[DFT (r2SCAN)] La3Sn in Pm-3m: states at the Fermi level = 1.25 per eV per atom
[DFT (r2SCAN)] trigonal Y3N2S in P-3m1: states at the Fermi level = 0.18 per eV per atom